First-principles data

compound, case, functional, remark, "core-level O 1s binding energy (from the vacuum level of the adsorbate-free surface, calibrated to one measured line) [eV]", core-level O 1s binding-energy shift (relative to the substrate's own line) [eV]
"hydroxylated wurtzite ZnO(0001), with 5.6 bridging OH per nm²", "surface O atom (bonded to H and 2 Zn; accepting an H bond from O; 0.3 Å above the adsorbate-free surface's top heavy atom) beside reacted HCl (split into Cl (on Zn) and H (on O)), coverage 0.92 per nm²", PBEsol ΔSCF on r2SCAN+rVV10 geometries, "its lab check passed, but had no case like this; the slab has an unscreened polarization field; the slab's own field lowers the top's lines by roughly 0.2 eV against the substrate's; other products may be lower", 534.79, 1.27
bare amorphous Al2O3, "surface O atom (bonded to 2 Al, and to Zn of the adsorbate; 0.1 Å above the adsorbate-free surface's top heavy atom; one of 2 alike) beside reacted ZnEt2 (split into C2H5Zn (on O) and C2H5 (on Al)), coverage 0.90 per nm²", PBEsol ΔSCF on r2SCAN+rVV10 geometries, "its lab check passed, but had no case like this; one small patch, and a learned potential made the glass; other products may be lower", 536.44, -0.45